Calculated properties

At the LAK level, LiMgPdSb (space group F4̄3m) (r2SCAN structure) (remark: the lattice has imaginary phonons at 295 K in one or more functionals) shows a ballistic conductance per unit area across the (001) plane of 0.131 ×10¹⁵ S/m², a ballistic conductance per unit area across the (110) plane of 0.131 ×10¹⁵ S/m² and a ballistic conductance per unit area across the (111) plane of 0.131 ×10¹⁵ S/m².